{"compound": "AlYO3", "space_group": "C2/m", "method": "DFT-HSE06", "mean Y–neighbor distance (3 nearest neighbors) [Å]": 2.207}